Computed values

r2SCAN+rVV10 gives O36 Pb18 Ti5 W1 [Cm] (remark: the magnetic order is undecided) a maximum local magnetic moment of 0.16 μB, a saturation magnetic polarisation Js of 0.00 T and an energy gain of the FM state over the most stable alternative spin configuration of 0.0 meV per magnetic atom.

r2SCAN meta-GGA gives Ba1 Bi1 O6 Sc1 Sr1 [R3] a volume of 14.3 A^3/atom.

r2SCAN+rVV10 predicts that PtInTe4 [P2/m] has an exfoliation energy of 32.3 meV/Å^2 and an exfoliation energy without dispersion correction of 15.0 meV/Å^2.

Experiment gives La2Se3 (I-43d) a band gap of 2.3 eV. HSE06 hybrid DFT predicts that La2Se3 [I-42d] has a theoretical E_gap with SO coupling of 2.23 eV.

r2SCAN meta-GGA predicts that Ga1 Gd2 O7 Ta1 [Imma] has a formation energy of -3.21 eV per atom.

r2SCAN+U+rVV10 predicts that the (0001) surface of As1 Ge1 Ni2 O7 Rb1 [R-3] has an E_surf of 0.22 J/m2.

r2SCAN+rVV10 predicts that Br12 Hf2 Si1 Zr4 [P-1] has a shear modulus of 22 GPa and an E-modulus of 54 GPa.

r2SCAN meta-GGA predicts that α-ZnC2O4·2H2O has a mass density of 2.56 g/cc, an energy relative to competing phases of 33 meV/atom and a cohesive energy of 4.53 eV per atom.